Computed values

Compound; System; Theory; Remark; Lower limit of log10 of the uptake rate on W(110) over that on SiO2 (150 °C); Upper limit of log10 of the uptake rate on W(110) over that on SiO2 (150 °C)
clean W(110) vs. amorphous SiO2 with 4.1 OH/nm²; "initial uptake of tricarbonyl(trimethylenemethane)ruthenium after the inhibitor acetic acid (100 Pa; a layer with a one-molecule gap in each cell wherever it stays), precursor at 10 Pa"; transition-state theory on rev-vdW-DF2//r2SCAN+rVV10 (no better than guessing on published processes); "this method missed its lab check on sticking probabilities; first steps on ideal surfaces, not a film's selectivity; one patch of a glass that a learned potential made; the limits are for a further step that takes 1 s or no time; the reference surface relaxed to a lower form; the slab has a lower form; this approach missed its lab check on selectivity; uptake on W(110) is rough"; -16.4; -14.9